First-principles data

compound	space group	system	method	electron affinity χ [eV]
Br2 Cl3 Cs3 I1 Rb3	Cmm2, No. 35	(010) slab, 8.7 Å thick layer	DFT-r2SCAN	0.75